DFT results

Within GGA-PBEsol, chlorine replacing tellurium in Ti5Te4 [I4/m, tetragonal] (sublattice concentration 1/12) is found to have a substitution energy E_sub of 0.11 eV.

Iridium replacing ruthenium in AlFeRu2 [R-3m, rhombohedral] (sublattice concentration 1/16) was studied in PET-OMat-S (machine-learned potential), where its substitution energy E_sub equals -0.54 eV.

Within r²SCAN, bromine replacing selenium (4-fold site) in Chevrel-phase BiMo6Se8 (sublattice concentration 1/16) (remark: doubtful: the cells may differ in a second way, such as a distortion that only some of them made, so their differences needn't come from the stated change) is found to have a substitution energy E_sub of -0.07 eV.

Nickel replacing chromium in Cr2EuAs2 [Immm, orthorhombic] (sublattice concentration 1/16) was studied in GGA-PBEsol, where its substitution energy E_sub equals -0.56 eV.

Titanium replacing scandium in AgScBa2O4 [P4/mmm, tetragonal] (sublattice concentration 1/4) was studied in r2SCAN-L (remark: doubtful: it includes the strain energy of another functional's geometry), where its substitution energy E_sub equals 0.84 eV.

Within GGA-PBEsol, Ga substituting for B (9-fold site) in Ba2Pd5B4 [C2/m] (1 in 12) is found to have a substitution energy E_sub of 0.81 eV.

Within PET-OMat-S (machine-learned potential), selenium replacing sulfur (site 1 of 3) in ordered GaTe0.25S0.75 [Cm, monoclinic] (sublattice concentration 1/12) (remark: doubtful: it includes the strain energy of another functional's geometry) is found to have a substitution energy E_sub of 0.04 eV.

S substituting for N (next to 2 Hf, 2 Ta and 2 Zr) in HfZr3Ta2N6 [Cm] (1 in 18) was studied in GGA-PBEsol, where its substitution energy E_sub equals 2.76 eV.